DFT results

- SiGe (P63/mmc): DFT-PBEsol mean carrier speed at the Fermi energy 11.63 10⁵ m/s